Computed values

transition-state theory on ωB97M-V//r2SCAN+rVV10 run on amorphous SiO₂ with 4.1×10¹⁴ OH/cm², reaction OH* + HexSH → C6H13S* + H2O (HexSH = hexanethiol), 1.45 nm² cell, gas at 10 Pa (remark: r2SCAN+rVV10 missed its lab check on sticking probabilities; one patch of a glass that a learned potential made; the slab has a lower form) finished: log10 of the site-normalized net reaction rate in s⁻¹ at 150 °C, with competing channels neglected = -9.8, log10 of the site-normalized net reaction rate in s⁻¹ at 250 °C, with competing channels neglected = -8.2, log10 of the site-normalized net reaction rate in s⁻¹ at 350 °C, with competing channels neglected = -7.1, log10 of the site-normalized net reaction rate in s⁻¹ at 450 °C, with competing channels neglected = -6.3
r²SCAN run on InGaZnO₄ in the amorphous phase, Zn atom (bonded to 4 O; 3.05 Å from the defect) at an O vacancy (charge +2; the missing O was bonded to 3 In and 1 Zn; nearest metals In at 2.2 Å, In at 2.4 Å, Zn at 2.5 Å, In at 2.5 Å and Zn at 3.1 Å) (remark: not checked against measurements; a learned potential made the glass; without the cell's charged background, about 0.2 eV higher per unit of positive charge; with the core hole its sign may differ) finished: Zn 1s binding energy shift without final-state effects, relative to the Zn average in the defect-free film = 0.30 eV, initial-state chemical shift of the Zn 1s XPS binding energy from the same atom's defect-free value = 0.15 eV
rev-vdW-DF2 run on N/Ru(0001) penetration TS, the most weakly bound atom of an adsorbed layer of 5.2 N atoms/nm² (3 per cell), with the others left on the surface, between its most stable site up to 2.15 Å deep and that 2.15 to 4.3 Å deep finished: maximum displacement d_max of any host atom in response to all N in the supercell = 0.30 Å, E_strain of the host lattice (whole cell, due to all N atoms) = 2.72 eV
RPBE at r2SCAN's lattice run on monoclinic HfO₂, H at an interstitial site adjacent to an Y substitutional on Hf, charge 0, C1 symmetry, local vibrational mode: the highest of 2, mainly a stretch of O-H finished: harmonic vibrational wavenumber = 3448 cm^-1